{"compound": "Ga-Zn-O in the amorphous phase (Ga:Zn at. ratio 1:2)", "system": "O atom (bonded to 1 Ga and 2 Zn; to 1 Ga and 3 Zn without the defect; 3.20 Å from the defect) at interstitial H (charge +1; as a hydroxyl; nearest metals Ga at 2.4 Å, Zn at 2.5 Å, Zn at 2.5 Å, Zn at 2.7 Å and Zn at 2.7 Å)", "method": "r²SCAN", "remark": "such values missed their lab check; a learned potential made the glass; includes a lasting rearrangement of the glass", "NQCC C_Q for ¹⁷O [MHz]": 3.68, "asymmetry ηQ of the quadrupole coupling tensor": 0.81}
{"compound": "amorphous InGaZnO4 (cooled at 3 K/ps)", "system": "O atom (bonded to 1 In, 1 Ga and 2 Zn; 3.66 Å from the defect) at interstitial H (charge +1; as a hydroxyl; nearest metals In at 2.6 Å, In at 2.6 Å, In at 2.6 Å, Zn at 2.7 Å and Zn at 3.0 Å)", "method": "HSE06 on r2SCAN geometries", "remark": "such values missed their lab check; a learned potential made the glass", "NQCC C_Q for ¹⁷O [MHz]": 3.06}
{"compound": "non-crystalline In–Ga–Zn oxide with [In]:[Ga]:[Zn] = 3:1:1", "system": "O atom (bonded to 1 In, 1 Ga and 1 Zn; 2.90 Å from the defect) at an O vacancy holding one H (charge +1; as H on metal; the missing O was bonded to 4 In; nearest metals In at 2.1 Å, In at 2.2 Å, In at 2.6 Å, In at 2.6 Å and In at 3.7 Å)", "method": "HSE06 on r2SCAN geometries", "remark": "such values missed their lab check; a learned potential made the glass", "NQCC C_Q for ¹⁷O [MHz]": 4.73}
{"compound": "non-crystalline In–Ga–Zn oxide with [In]:[Ga]:[Zn] = 2:1:3", "system": "O atom (bonded to 2 In and 2 Zn; 3.36 Å from the defect) at an O vacancy (charge +2; the missing O was bonded to 3 In and 1 Zn; nearest metals In at 2.2 Å, Zn at 2.4 Å, In at 2.4 Å, In at 2.5 Å and Zn at 2.8 Å)", "method": "r²SCAN", "remark": "such values missed their lab check; a learned potential made the glass", "NQCC C_Q for ¹⁷O [MHz]": -2.09, "asymmetry ηQ of the quadrupole coupling tensor": 0.31}
{"compound": "non-crystalline In–Ga–Zn oxide with [In]:[Ga]:[Zn] = 2:1:2", "system": "O atom (bonded to 2 In and 1 Zn at 1.91 to 2.15 Å), defect-free, quenched sample 7", "method": "LAK on r2SCAN geometries", "remark": "such values missed their lab check; a learned potential made the glass", "NQCC C_Q for ¹⁷O [MHz]": -4.90}
{"compound": "In-Ga-O in the amorphous phase (In:Ga at. ratio 1:1)", "system": "O atom (bonded to 2 In and 2 Ga; 2.91 Å from the defect) at interstitial H (charge +1; as a hydroxyl; nearest metals Ga at 2.5 Å, In at 2.6 Å, In at 2.9 Å, Ga at 3.1 Å and Ga at 3.2 Å)", "method": "HSE06 on r2SCAN geometries", "remark": "such values missed their lab check; a learned potential made the glass; the sign means little, as η is near 1", "NQCC C_Q for ¹⁷O [MHz]": -2.43}
{"compound": "Ga-Zn-O in the amorphous phase (Ga:Zn at. ratio 5:1)", "system": "O atom (bonded to 3 Ga at 1.81 to 1.96 Å), defect-free, quenched sample 6", "method": "r2SCAN with semicore states", "remark": "such values missed their lab check; a learned potential made the glass", "NQCC C_Q for ¹⁷O [MHz]": 4.45}
{"compound": "amorphous In-Ga-Zn oxide (In:Ga:Zn = 1:2:1)", "system": "O atom (bonded to 1 In and 2 Zn; 2.71 Å from the defect) at interstitial H (charge -1; as a hydroxyl; nearest metals Ga at 2.5 Å, In at 2.7 Å, In at 3.0 Å, Ga at 3.1 Å and Zn at 3.1 Å)", "method": "LAK on r2SCAN geometries", "remark": "such values missed their lab check; a learned potential made the glass; it may ionize in a larger cell; metals trap two of the electrons, and in HSE06 such forms are almost never as stable as charge +1", "NQCC C_Q for ¹⁷O [MHz]": 4.98}
{"compound": "amorphous In-Ga oxide (In:Ga = 1:2)", "system": "O atom (bonded to 2 In and 1 Ga; 3.30 Å from the defect) at an O vacancy (charge +2; the missing O was bonded to 2 In and 1 Ga; nearest metals Ga at 2.2 Å, In at 2.5 Å, Ga at 2.5 Å, In at 2.9 Å and In at 3.5 Å)", "method": "LAK on r2SCAN geometries", "remark": "such values missed their lab check; a learned potential made the glass", "NQCC C_Q for ¹⁷O [MHz]": 3.43}
{"compound": "amorphous In-Ga-Zn oxide (In:Ga:Zn = 2:1:1)", "system": "O atom (bonded to 4 In; 3.23 Å from the defect) at an O vacancy holding one H (charge +1; as H on metal; the missing O was bonded to 1 In, 2 Ga and 1 Zn; nearest metals Ga at 1.8 Å, Zn at 1.8 Å, In at 2.2 Å, Ga at 2.9 Å and In at 3.7 Å)", "method": "r²SCAN", "remark": "such values missed their lab check; a learned potential made the glass", "NQCC C_Q for ¹⁷O [MHz]": 2.03, "asymmetry ηQ of the quadrupole coupling tensor": 0.72}
{"compound": "In-Ga-O in the amorphous phase (In:Ga at. ratio 2:1)", "system": "O atom (bonded to 3 In; 3.72 Å from the defect) at an O vacancy holding one H (charge +1; as H on metal; the missing O was bonded to 3 In and 1 Ga; nearest metals In at 2.2 Å, In at 2.2 Å, In at 2.2 Å, Ga at 2.3 Å and Ga at 4.0 Å)", "method": "LAK on r2SCAN geometries", "remark": "such values missed their lab check; a learned potential made the glass", "NQCC C_Q for ¹⁷O [MHz]": -5.02}
{"compound": "In-Zn-O in the amorphous phase (In:Zn at. ratio 2:1)", "system": "O atom (bonded to 2 In and 2 Zn; 3.71 Å from the defect) at an O vacancy with one H 3.3 Å away (charge -1; as H on metal; the missing O was bonded to 3 In and 1 Zn; the metals nearest to the vacant site are In at 1.8 Å, In at 1.9 Å, In at 2.0 Å, In at 3.4 Å and In at 3.5 Å)", "method": "HSE06 on r2SCAN geometries", "remark": "such values missed their lab check; a learned potential made the glass; metals trap two of the electrons, and in HSE06 such forms are almost never as stable as charge +1", "NQCC C_Q for ¹⁷O [MHz]": 3.54}
{"compound": "non-crystalline In–Ga–Zn oxide with [In]:[Ga]:[Zn] = 2:3:1", "system": "O atom (bonded to 2 Ga and 1 Zn; 3.14 Å from the defect) at an O vacancy (charge +2; the missing O was bonded to 2 In and 2 Ga; nearest metals Ga at 2.4 Å, In at 2.5 Å, Ga at 2.6 Å, In at 2.9 Å and In at 3.6 Å)", "method": "HSE06 on r2SCAN geometries", "remark": "such values missed their lab check; a learned potential made the glass", "NQCC C_Q for ¹⁷O [MHz]": 7.22}
{"compound": "Ga-Zn-O in the amorphous phase (Ga:Zn at. ratio 1:1)", "system": "O atom (bonded to 2 Ga and 1 Zn at 1.83 to 2.02 Å), defect-free, quenched sample 7", "method": "r2SCAN with semicore states", "remark": "such values missed their lab check; a learned potential made the glass", "NQCC C_Q for ¹⁷O [MHz]": 2.65}
{"compound": "amorphous Ga-Zn oxide (Ga:Zn = 1:5)", "system": "O atom (bonded to 1 Ga and 3 Zn; 3.77 Å from the defect) at interstitial H (charge -1; as a hydroxyl; nearest metals Zn at 2.4 Å, Zn at 2.5 Å, Zn at 2.5 Å, Zn at 2.8 Å and Zn at 3.1 Å)", "method": "LAK on r2SCAN geometries", "remark": "such values missed their lab check; a learned potential made the glass; it may ionize in a larger cell; metals trap two of the electrons, and in HSE06 such forms are almost never as stable as charge +1", "NQCC C_Q for ¹⁷O [MHz]": -2.57}
{"compound": "non-crystalline In–Ga–Zn oxide with [In]:[Ga]:[Zn] = 3:2:1", "system": "O atom (bonded to 2 In, 1 Ga and 1 Zn at 1.90 to 2.31 Å), defect-free, quenched sample 8", "method": "r2SCAN with semicore states", "remark": "such values missed their lab check; a learned potential made the glass; the sign means little, as η is near 1", "NQCC C_Q for ¹⁷O [MHz]": -1.98}
{"compound": "amorphous In-Zn oxide (In:Zn = 1:3)", "system": "O atom (bonded to 2 In and 2 Zn; to 2 In and 1 Zn without the defect; 3.79 Å from the defect) at an O vacancy with one H 3.7 Å away (charge -1; as H on metal; the missing O was bonded to 4 Zn; the metals nearest to the vacant site are Zn at 1.3 Å, Zn at 1.7 Å, Zn at 1.7 Å, Zn at 2.8 Å and In at 3.3 Å)", "method": "HSE06 on r2SCAN geometries", "remark": "such values missed their lab check; a learned potential made the glass; it may ionize in a larger cell; metals trap two of the electrons, and in HSE06 such forms are almost never as stable as charge +1; includes a lasting rearrangement of the glass", "NQCC C_Q for ¹⁷O [MHz]": 3.76}
{"compound": "non-crystalline In–Ga–Zn oxide with [In]:[Ga]:[Zn] = 1:4:1", "system": "O atom (bonded to 2 Ga and 1 Zn; 3.53 Å from the defect) at an O vacancy holding two H (charge +2; as one H on metal and a hydroxyl; the missing O was bonded to 3 Ga and 1 Zn; nearest metals Ga at 1.8 Å, Ga at 2.0 Å, Ga at 2.4 Å, Zn at 2.7 Å and Ga at 3.5 Å)", "method": "LAK on r2SCAN geometries", "remark": "such values missed their lab check; a learned potential made the glass", "NQCC C_Q for ¹⁷O [MHz]": 6.01}
{"compound": "In-Zn-O in the amorphous phase (In:Zn at. ratio 5:1)", "system": "O atom (bonded to 2 In and 2 Zn at 2.01 to 2.09 Å), defect-free, quenched sample 3", "method": "LAK on r2SCAN geometries", "remark": "such values missed their lab check; a learned potential made the glass", "NQCC C_Q for ¹⁷O [MHz]": 2.92}
{"compound": "non-crystalline In–Ga–Zn oxide with [In]:[Ga]:[Zn] = 10:1:1", "system": "O atom (bonded to 3 In and 1 Zn; 2.68 Å from the defect) at interstitial H (charge -1; as H on metal; nearest metals In at 1.9 Å, In at 2.2 Å, Ga at 2.9 Å, Zn at 2.9 Å and In at 3.1 Å)", "method": "HSE06 on r2SCAN geometries", "remark": "such values missed their lab check; a learned potential made the glass; usually not the lowest form at this charge", "NQCC C_Q for ¹⁷O [MHz]": 3.82}
{"compound": "non-crystalline In–Ga–Zn oxide with [In]:[Ga]:[Zn] = 1:3:2", "system": "O atom (bonded to 3 Ga; 3.49 Å from the defect) at interstitial H (charge +1; as a hydroxyl; nearest metals Ga at 2.3 Å, Zn at 2.4 Å, Zn at 2.4 Å, Ga at 2.7 Å and Zn at 2.7 Å)", "method": "HSE06 on r2SCAN geometries", "remark": "such values missed their lab check; a learned potential made the glass", "NQCC C_Q for ¹⁷O [MHz]": 5.91}
{"compound": "In-Zn-O in the amorphous phase (In:Zn at. ratio 1:1)", "system": "O atom (bonded to 2 In and 2 Zn; 2.51 Å from the defect) at an O vacancy with one H 2.0 Å away (charge -1; as H on metal; the missing O was bonded to 1 In and 3 Zn; the metals nearest to the vacant site are In at 1.6 Å, Zn at 1.9 Å, Zn at 2.1 Å, Zn at 2.6 Å and Zn at 3.3 Å)", "method": "LAK on r2SCAN geometries", "remark": "such values missed their lab check; a learned potential made the glass; it may ionize in a larger cell; metals trap two of the electrons, and in HSE06 such forms are almost never as stable as charge +1", "NQCC C_Q for ¹⁷O [MHz]": -3.09}
{"compound": "non-crystalline In–Ga–Zn oxide with [In]:[Ga]:[Zn] = 5:1:3", "system": "O atom (bonded to 2 In, 1 Ga and 1 Zn; 2.60 Å from the defect) at an O vacancy holding one H (charge -1; as H on metal; the missing O was bonded to 3 In and 1 Zn; nearest metals In at 1.6 Å, In at 2.0 Å, Zn at 2.1 Å, In at 2.7 Å and In at 3.4 Å)", "method": "HSE06 on r2SCAN geometries", "remark": "such values missed their lab check; a learned potential made the glass; it may ionize in a larger cell; metals trap two of the electrons, and in HSE06 such forms are almost never as stable as charge +1", "NQCC C_Q for ¹⁷O [MHz]": -2.42}
{"compound": "In-Zn-O in the amorphous phase (In:Zn at. ratio 1:2)", "system": "O atom (bonded to 1 In and 3 Zn; 2.66 Å from the defect) at an O vacancy holding two H (charge +2; as one H on metal and a hydroxyl; the missing O was bonded to 2 In and 2 Zn; nearest metals Zn at 1.9 Å, In at 2.4 Å, Zn at 2.7 Å, In at 2.7 Å and Zn at 3.1 Å)", "method": "HSE06 on r2SCAN geometries", "remark": "such values missed their lab check; a learned potential made the glass; the sign means little, as η is near 1", "NQCC C_Q for ¹⁷O [MHz]": 2.71}
{"compound": "In-Ga-O in the amorphous phase (In:Ga at. ratio 1:5)", "system": "O atom (bonded to 3 Ga; 2.80 Å from the defect) at an O vacancy holding one H (charge -1; as H on metal; the missing O was bonded to 1 In and 2 Ga; nearest metals Ga at 1.4 Å, Ga at 1.6 Å, In at 2.4 Å, Ga at 2.9 Å and Ga at 3.4 Å)", "method": "HSE06 on r2SCAN geometries", "remark": "such values missed their lab check; a learned potential made the glass; metals trap two of the electrons, and in HSE06 such forms are almost never as stable as charge +1", "NQCC C_Q for ¹⁷O [MHz]": 5.75}